First-principles data

Crystal & Case & Functional & Remark & Quadrupole coupling constant C_Q(²⁷Al) [MHz] & N↑ − N↓ in the atom's Voronoi cell [electrons] \\
\hline
aluminum nitride & Y replacing Al paired with Ti replacing Al, charge 0, spin 1/2, about Cs symmetry, nucleus: Al with 4 N at 1.84 to 1.91 Å, 3.22 Å from the atom with the most spin, mean of 2 alike & r2SCAN on HSE06 geometries & - & 3.49 & 0.005 \\
sapphire (alumina) & F replacing O paired with F replacing O, charge -1, spin 1/2, about C1 symmetry, nucleus: Al with 1 F at 1.89 Å and 2 O at 1.89 to 1.93 Å, with the most spin & r2SCAN on HSE06 geometries & this charge is never the stable one & 13.3 & 0.244 \\